First-principles data

An O vacancy with one H 4.1 Å away (charge 0; as H on metal; the missing O was bonded to 1 In and 2 Ga; the metals nearest to the vacant site are In at 1.7 Å, Ga at 2.3 Å, Zn at 2.3 Å, Zn at 3.8 Å and Ga at 3.8 Å) in low-density a-InGaZnO₄ model with ρ = 4.75 g·cm⁻³ was studied in HSE06 (remark: not checked against measurements; a learned potential made the glass), where its energy of charge state q minus the mean energy of states q−1 and q+1 (q is never stable when positive) equals 2.01 eV.

An O vacancy holding one H (charge 0; as H on metal; the missing O was bonded to 1 In, 1 Ga and 2 Zn; nearest metals In at 1.6 Å, Zn at 2.3 Å, Zn at 2.4 Å, Ga at 2.4 Å and Ga at 3.5 Å) in amorphous In-Ga-Zn oxide (In:Ga:Zn = 1:1:2) was studied in HSE06 (remark: not checked against measurements; a learned potential made the glass), where its energy of charge state q minus the mean energy of states q−1 and q+1 (q is never stable when positive) equals 0.91 eV.